First-principles data

## amorphous multicomponent oxide with In, Ga and Zn cations in a mole ratio of 1:2:1, O atom (neighbours Ga at 1.79 Å (which has 3 O), Ga at 1.84 Å (4 O), Ga at 2.01 Å (5 O); 2.57 Å from the defect) at an O vacancy (charge +1; the missing O was bonded to 2 Ga and 1 Zn; nearest metals Ga at 1.9 Å, Zn at 1.9 Å, Ga at 1.9 Å, Ga at 3.1 Å and Ga at 3.3 Å)
HSE06 on r2SCAN geometries results
remark: not checked against measurements; a learned potential made the glass; the structure isn't a minimum in HSE06; this form is never the stable one in HSE06
isotropic ¹⁷O hyperfine constant a_iso: -32.4 MHz
smallest-magnitude ¹⁷O A-tensor principal component: -19.7 MHz
intermediate-magnitude principal component of the oxygen-17 hyperfine interaction: -20.4 MHz
principal ¹⁷O hyperfine coupling constant of largest magnitude: -57.0 MHz